We ran DFT-PBEsol on RhCo3Ni2 (space group Pm, No. 6) (remark: doubtful: it relaxed to a cell whose proportions differ from the given one's by over 8%) and found that its volume is 11.1 Å³ per atom.
We ran DFT-r2SCAN on Mg4SiGeO8 (space group Pmc21, No. 26) and found that its volume is 10.6 Å³ per atom.
We ran DFT-r2SCAN on Sc3MoN4 (space group P2/c, No. 13) and found that its volume is 10.8 Å³ per atom.
When Pb3CdS4 (space group Pm-3m, No. 221) is calculated with DFT-PBEsol, the volume is 24.3 Å³ per atom.
We ran DFT-PBEsol on La2AgNi3As4 (space group P-4m2, No. 115) and found that its volume is 17.5 Å³ per atom.
We ran BEEF-vdW on LaPd2Hg2 (space group Fmmm, No. 69) and found that its volume is 23.9 Å³ per atom.
We ran DFT-r2SCAN on ScHfP2 (space group I41/amd, No. 141) and found that its volume is 18.2 Å³ per atom.
We ran PET-MAD-S 1.6 (machine-learned potential) on InGa4AlSb6 (space group Cm, No. 8) and found that its volume is 30.0 Å³ per atom.